{"compound": "Cu2LiNaSe2", "space_group": "Immm, No. 71", "system": "(001) in-plane biaxial strain of +2%", "method": "DFT (PBEsol)", "strain-induced change in total energy [meV/atom]": 1.881, "average in-plane stress (tensile positive) [GPa]": 0.593}
{"compound": "Al2GaInP4", "space_group": "Pm, No. 6", "system": "applied [001]–[100] shear of +4.5%", "method": "PET-MAD-S 1.6 (machine-learned potential)", "strain-induced change in total energy [meV/atom]": 5.133, "shearing stress [GPa]": 1.647}
{"compound": "2H-Se2W", "space_group": "P63/mmc, No. 194", "system": "(0001) in-plane biaxial strain of -1.5%", "method": "PET-MAD-S 1.6+D3(BJ) (machine-learned potential)", "strain-induced change in total energy [meV/atom]": 6.676, "average in-plane stress (tensile positive) [GPa]": -3.488}
{"compound": "cristobalite-type GeO2", "space_group": "P41212, No. 92", "system": "(001) in-plane biaxial strain of -1.6%", "method": "PET-MAD-S 1.6 (machine-learned potential)", "strain-induced change in total energy [meV/atom]": 1.025, "average in-plane stress (tensile positive) [GPa]": -0.714}
{"compound": "ε-Ag3Sn", "space_group": "Pmmn", "system": "+1.5% uniaxial strain along [100]", "method": "PET-OMat-S (machine-learned potential)", "strain-induced change in total energy [meV/atom]": 0.653, "uniaxial normal stress (compression negative) [GPa]": 0.702}
{"compound": "Br4Ti", "space_group": "C2/c, No. 15", "system": "(001) in-plane biaxial strain of +2.4%", "method": "PET-MAD-S 1.6+D3(BJ) (machine-learned potential)", "strain-induced change in total energy [meV/atom]": 2.129, "average in-plane stress (tensile positive) [GPa]": 0.441}
{"compound": "AsGaPTl", "space_group": "Pmm2, No. 25", "system": "(001) in-plane biaxial strain of +0.75%", "method": "MACE-MPA-0 (machine-learned potential)", "strain-induced change in total energy [meV/atom]": 0.513, "average in-plane stress (tensile positive) [GPa]": 0.421}
{"compound": "W3MoSe8", "space_group": "Pmm2", "system": "+2% biaxial strain in the (010) plane", "method": "PBE+D3(BJ)", "strain-induced change in total energy [meV/atom]": 10.54, "average in-plane stress (tensile positive) [GPa]": 4.290}
{"compound": "CN2Ti3", "space_group": "P-3m1, No. 164", "system": "(11-20) in-plane biaxial strain of +0.5%", "method": "PET-OMAD-S (machine-learned potential)", "strain-induced change in total energy [meV/atom]": 0.816, "average in-plane stress (tensile positive) [GPa]": 2.715}
{"compound": "LaAlTa2O8", "space_group": "C2", "system": "-1% biaxial strain in the (100) plane", "method": "DFT (PBE)", "strain-induced change in total energy [meV/atom]": 2.057, "average in-plane stress (tensile positive) [GPa]": -2.167}
{"compound": "ordered In0.5Ga0.5P", "space_group": "P3m1, No. 156", "system": "uniaxial [0001] strain of -0.8%", "method": "GFN1-xTB (tight binding)", "strain-induced change in total energy [meV/atom]": 0.569, "uniaxial normal stress (compression negative) [GPa]": -1.019}
{"compound": "B2CLuNi2", "space_group": "I4/mmm, No. 139", "system": "(001) in-plane biaxial strain of -1.5%", "method": "CHGNet 0.3.0 (machine-learned potential)", "strain-induced change in total energy [meV/atom]": 3.216, "average in-plane stress (tensile positive) [GPa]": -2.948}
{"compound": "SnSiO4", "space_group": "Cmmm", "system": "-0.8% biaxial strain in the (100) plane", "method": "CHGNet 0.3.0+D3(BJ) (machine-learned potential)", "strain-induced change in total energy [meV/atom]": 1.782, "average in-plane stress (tensile positive) [GPa]": -3.662}
{"compound": "GeO8Ti3", "space_group": "R3m, No. 160", "system": "(0001) biaxial strain, ε_∥ = +3.6%, ε_⊥ = 0", "method": "PET-OMAD-S (machine-learned potential)", "strain-induced change in total energy [meV/atom]": 37.17, "average in-plane stress (tensile positive) [GPa]": 6.634}
{"compound": "FeMgO3", "space_group": "R-3, No. 148", "system": "(0001) biaxial strain, ε_∥ = +2%, ε_⊥ = 0", "method": "SevenNet-l3i5 (machine-learned potential)", "strain-induced change in total energy [meV/atom]": 8.000, "average in-plane stress (tensile positive) [GPa]": 6.024}
{"compound": "GeSb2Se2Te2", "space_group": "R3m, No. 160", "system": "(0001) biaxial strain, ε_∥ = +1.6%, ε_⊥ = 0", "method": "rev-vdW-DF2", "strain-induced change in total energy [meV/atom]": 4.549, "average in-plane stress (tensile positive) [GPa]": 1.569}